Computed values

CdAg2GeSeTe3 (#8) / MACE-MPA-0 (machine-learned potential) / VRH shear modulus G 10.99 GPa / Hill-averaged Young's modulus 29.89 GPa / ν_H 0.359 / longitudinal acoustic velocity (polycrystalline average) 2.986 km/s / speed of sound (shear waves, polycrystal) 1.399 km/s / elastic Debye temperature θ_D 147.9 K
Ta4Mo3 (P6/mmm), on the lattice of Ta4Cr3 / DFT-r2SCAN (remark: without LO-TO splitting) / highest Γ-point phonon frequency 419 cm^-1
Ti2PtNiGe2 (R3m) / MACE-MPA-0 (machine-learned potential) (remark: without LO-TO splitting) / highest Γ-point phonon frequency 252 cm^-1
Ag2AuHf (#139) / HISS / cell volume per atom 18 Å³/atom